{"compound": "Si(100)-(2×1) with Br-saturated dimers (1 Br on each dimer Si)", "system": "one impact of a neutral 50 eV Ar atom, θ = 55°, impact parameters 1.80 Å to Br at 2.1 Å above the top and 1.84 Å to Br at 2.1 Å above the top, T = 0 K, depth z positive into the slab from the highest host atom, z < 0 above it", "method": "r²SCAN molecular dynamics", "remark": "one trajectory, not a mean", "depth of the impinging particle after 26 fs of simulation time [Å]": -3.45, "depth of the impinging particle after 30.4 fs of simulation time [Å]": -3.10, "depth of the impinging particle after 77.1 fs of simulation time [Å]": -0.14, "depth of the impinging particle after 104.2 fs of simulation time [Å]": 1.27, "depth of the impinging particle after 133.9 fs of simulation time [Å]": 0.58, "depth of the impinging particle after 224.8 fs of simulation time [Å]": -2.80}
{"compound": "aminated monoclinic HfO2(001), with 3.8 bridging NH2 and 3.8 bridging OH per nm², after adding 3.8 HF per nm²", "system": "one impact of a neutral 25 eV Ar atom, θ = 0° from the surface normal, impact parameter b = 0.12 Å (F, height 0.3 Å) and 1.94 Å (Hf, depth 0.8 Å), T_slab = 0 K, depth = 0 at the topmost host atom, negative above", "method": "r²SCAN molecular dynamics", "remark": "one trajectory, not a mean", "depth of the impinging particle after 70 fs of simulation time [Å]": -0.69, "depth of the impinging particle after 110.5 fs of simulation time [Å]": -1.19, "depth of the impinging particle after 160 fs of simulation time [Å]": -2.37, "depth of the impinging particle after 184 fs of simulation time [Å]": -2.98, "depth of the impinging particle after 206.5 fs of simulation time [Å]": -3.56, "depth of the impinging particle after 251.5 fs of simulation time [Å]": -4.73}